PBEsol ΔSCF on r2SCAN+rVV10 geometries run on dried amorphous SiO2, with strained, exposed Si and 1.4 free OH per nm², C atom (in C7H5CoO2; bonded to H, 2 C and Co; one of 5 alike) of reacted CoCp(CO)2 (inserted into a surface Si-O bond), coverage 0.69 per nm² (remark: its lab check passed, but had no case like this; one small patch, and a learned potential made the glass; the surface is metastable, as it has a lower form; other products may be lower) finished: C 1s BE (vs. E_vac of the adsorbate-free surface, one-point calibration to experiment) = 291.09 eV
PBEsol ΔSCF on r2SCAN+rVV10 geometries run on OH-terminated amorphous HfO₂ (6.7 OH nm⁻²), C atom (bonded to 3 H and C) of intact adsorbed SiMe3(OEt), adsorbate coverage of 0.84 per nm² (remark: its lab check passed, but had no case like this; one small patch, and a learned potential made the glass) finished: C 1s BE (vs. E_vac of the adsorbate-free surface, one-point calibration to experiment) = 289.65 eV